{"compound": "a 3-atom Ir cluster on bare ZrN(100)", "system": "lowest heaped or upright form", "method": "r2SCAN+rVV10", "remark": "the program warned about an electronic state", "shortest Ir-Ir distance in the cluster [Å]": 2.39, "minimum distance to surface N atoms [Å]": 2.01, "Σq_Bader over the cluster atoms [e]": -1.86, "μ_spin(cluster), Hirshfeld [μB]": 0.0, "adhesion energy from a single-point free-cluster reference at the supported geometry (positive if bound) [eV]": 10.98}